[DD-r²SCAN] diamond cubic Si [Fd-3m], Zn on Si's site next to interstitial F, in its lowest form at each charge (remark: the spin is unsure): lowest eigenvalue of the elastic dipole tensor in charge state +1, with the Fermi level at the VBM (positive for lattice expansion) = 5.5 eV, P2 (principal elastic dipole components ordered P1 ≤ P2 ≤ P3, positive = expansive), q = +1, EF = E_VBM = 5.5 eV, maximum principal elastic dipole, charge +1, EF − E_VBM = 0 (positive for expansion) = 18.1 eV
[r2SCAN] alpha-Al2O3 [R-3c], Y on Al's site next to a vacancy of Al, in its lowest form at each charge (remark: not checked against measurements): lowest eigenvalue of the elastic dipole tensor in charge state -3, with the Fermi level at the VBM (positive for lattice expansion) = 20.3 eV, P2 (principal elastic dipole components ordered P1 ≤ P2 ≤ P3, positive = expansive), q = -3, EF = E_VBM = 32.4 eV, maximum principal elastic dipole, charge -3, EF − E_VBM = 0 (positive for expansion) = 43.4 eV